Simulation summary

compound; case; method; remark; ⁷⁵As isotropic hyperfine coupling constant a_iso [MHz]; ⁷⁵As anisotropic hyperfine constant b (A∥ = a + 2b) [MHz]
As1 Ga1; Be incorporated on the Ga sublattice neighboring As on the Ga site, charge 0, spin 1/2, about Cs symmetry, nucleus: As with 1 Be at 2.29 Å, 2 Ga at 2.47 Å and 1 As at 2.54 Å, 4.31 Å from the atom with the most spin; PBEsol on HSE06 geometries; "the isotropic part lacks core polarization; in a test radical the isotropic part was over 25% off the all-electron value"; 84.5; 52.7